Q: What does DFT-r2SCAN give for the Mo3Ge/InAlAs2(110) metal-semiconductor junction?
A: The interfacial energy is 1.55 J m-2.

Q: What does DFT-r2SCAN give for the NiAs/InP(001) metal-semiconductor junction?
A: The interfacial energy is 0.86 J m-2.

Q: What does DFT-r2SCAN give for the YGe/InAlP2(110) metal-semiconductor junction?
A: The interfacial energy is -0.49 J m-2.

Q: What does DFT-r2SCAN give for W5Si3 on diamond(001)?
A: The interfacial energy is 4.25 J m-2.

Task: estimate the DFT-r2SCAN result for ScZn on SiGe(110).
Answer: interfacial energy -0.85 J m-2

Q: What does DFT-r2SCAN give for the PdGa5/Ge(110) metal-semiconductor junction?
A: The interfacial energy is 0.56 J m-2.

Task: estimate the DFT-r2SCAN result for the LaPd3/ZnO(000-1) metal-semiconductor junction.
Answer: interfacial energy -0.08 J m-2

Q: What does DFT-r2SCAN give for the AuCu3/3C-SiC(001) metal-semiconductor junction?
A: The interfacial energy is 1.71 J m-2.

Task: estimate the DFT-r2SCAN result for the LaRu2/6H-SiC(000-1) metal-semiconductor junction.
Answer: interfacial energy 1.05 J m-2

Task: estimate the DFT-r2SCAN result for the La2Ni3/β-Ga2O3(001) metal-semiconductor junction.
Answer: interfacial energy -4.46 J m-2

Task: estimate the DFT-r2SCAN result for the NbPtSi/AlGaN2(0001) metal-semiconductor junction.
Answer: interfacial energy 2.05 J m-2

Task: estimate the DFT-r2SCAN result for the Zr2Ni/GaN(0001) metal-semiconductor junction.
Answer: interfacial energy -1.93 J m-2